| compound | space group | functional | result |
|---|---|---|---|
| PbLuF5 | C2/c | r2SCAN with spin–orbit coupling | r2SCAN gap with the coupling 4.92 eV |
| tetragonal CrIr<sub>6</sub>Mn | P4/mmm | DFT-r2SCAN | reflectance (450 nm) 68 %; reflectance (550 nm) 65 %; reflectance (633 nm) 63 %; reflectance (650 nm) 62 % |